CoFe$_3$ (No. 51), (100) surface plane, 7.9 Å thick
functional: EAM (force field)
surface energy per unit area: 1.60 J m-2

Bi$_2$Ca (No. 63), (001) surface plane, 11.3 Å thick
functional: PET-OMat-S (machine-learned potential)
surface energy per unit area: 0.47 J m-2

Hg$_2$AsI (No. 160), (11-20) surface plane, 8.9 Å thick
functional: PBE
remark: doubtful: it includes the strain energy of another functional's geometry
surface energy per unit area: 0.04 J m-2

GaScO$_3$ (No. 161), (11-20) surface plane, 10.5 Å thick
functional: SevenNet-0 (machine-learned potential)
surface energy per unit area: 1.23 J m-2

Al$_3$GaN$_4$ (No. 8), (010) surface plane, 6.3 Å thick
functional: LDA
remark: doubtful: it includes the strain energy of another functional's geometry
surface energy per unit area: 2.37 J m-2

CsCl-type AlFe, (110) surface plane, 10.3 Å thick
functional: LDA
remark: doubtful: it includes the strain energy of another functional's geometry
surface energy per unit area: 2.55 J m-2

Si$_2$CGe (No. 8), (010) surface plane, 8.5 Å thick
functional: LDA
remark: doubtful: it includes the strain energy of another functional's geometry
surface energy per unit area: 1.21 J m-2

NiAs-type SnPt (No. 194), (10-10) surface plane, 14.3 Å thick
functional: optB88-vdW
remark: doubtful: it includes the strain energy of another functional's geometry
surface energy per unit area: 1.18 J m-2

CsCNS (No. 62), (100) surface plane, 11.9 Å thick
functional: PBEsol
surface energy per unit area: 0.12 J m-2

Pt, (001) surface plane, 5.9 Å thick
functional: EAM (force field)
surface energy per unit area: 1.65 J m-2
lab value: Pt (Fm-3m): mean surface energy 2.28 J/m² (at the melting point)

Ga$_2$Te$_3$ (No. 9), (010) surface plane, 12.9 Å thick
functional: PBE+D3
remark: doubtful: it includes the strain energy of another functional's geometry
surface energy per unit area: 0.46 J m-2

vacancy-ordered double perovskite Cs$_2$TeCl$_6$, (111) surface plane, 12.5 Å thick
functional: PBE
surface energy per unit area: 0.05 J m-2

Pb4Se3Te (C2/m), (100) surface, 7.1 Å film
functional: PET-OMat-S (machine-learned potential)
surface energy per unit area: 0.53 J m-2

PdPtSi$_2$ (No. 31), (100) surface plane, 3.5 Å thick
functional: PBE
remark: doubtful: it includes the strain energy of another functional's geometry
surface energy per unit area: 1.30 J m-2

Al$_2$CuNi (No. 123), (110) surface plane, 4.1 Å thick
functional: PBE
surface energy per unit area: 1.29 J m-2

PdNiSi$_2$ (No. 4), (100) surface plane, 4.5 Å thick
functional: PBEsol
surface energy per unit area: 1.00 J m-2